Crystal; Symmetry; Case; Theory; Remark; Energy of substitution [eV]
Sn2SSe3; P3m1; In substituting for Sn (site 1 of 4), 1 in 12; HSE06+D3(BJ); doubtful: it includes the strain energy of another functional's geometry; 0.74